r2SCAN meta-GGA gives orthorhombic Zr2CrIr [Cmmm] a net magnetization of 0.25 Bohr magnetons per atom.

DFT (PBEsol) gives tetragonal LaNi2Ge2 [I4/mmm] a softest optical mode frequency at q = 0 (negative if unstable) of 20.83 cm-1.

MACE-MPA-0 (machine-learned potential) gives tetragonal Cs2KOI [P4/mmm] a G_Hill of 10.07 GPa, a Young's modulus (Voigt–Reuss–Hill average) of 25.65 GPa, a maximum zone-centre vibrational frequency of the computational cell of 170.1 cm-1, a Poisson's ratio (Hill) of 0.273, a longitudinal wave velocity of the polycrystalline aggregate of 2.899 km s⁻¹ and a polycrystalline shear wave velocity of 1.619 km s⁻¹.

mBJ gives orthorhombic Be2Cd2SeTe3 [Fmm2] (remark: doubtful) a me* of 0.27 m0.

AM05 gives cubic Ba2CaSeO6 [Fm-3m] a cell volume per atom of 13.9 Å^3/atom.

MS2 gives NbCr2 [Fd-3m] (on the lattice of VCr2) a net magnetization of 0.00 Bohr magnetons per atom.

DFT (PBEsol) predicts that In2Se [P-3m1] (-1% biaxial strain in the (11-20) plane) (remark: without LO-TO splitting) has a highest phonon wavenumber at q = 0 (without LO–TO splitting) of 135 cm-1.

HSE06 hybrid DFT gives tetragonal Ca3AlN3 [P4/mmm] (remark: without LO-TO splitting) a highest phonon wavenumber at q = 0 (without LO–TO splitting) of 1008 cm-1.